Calculated properties

clean Al(110) surface after uptake of 17.8 S atoms/nm², reaction S(g) → S(surface), periodic surface cell, 0.90 nm² in area / r2SCAN+rVV10 (remark: this method missed its lab check; a rebuilt layer, which a real surface needn't reach) / mean ΔE_rxn from zero up to this coverage -5.07 eV
low quartz (SiO2), sodium interstitial, charge 0, spin 1/2, about C1 symmetry, nucleus: O with 2 Si at 1.60 to 1.71 Å and 1 Na at 2.34 Å, 1.71 Å from the atom with the most spin / HSE06 (remark: this charge is never the stable one) / ¹⁷O HFC principal value A_ii (lowest in magnitude) -21.2 MHz / ¹⁷O A-tensor eigenvalue of intermediate magnitude -21.4 MHz / principal component of A(¹⁷O) with the largest absolute value -29.3 MHz / core spin-polarisation contribution to A_iso(¹⁷O) 1.48 MHz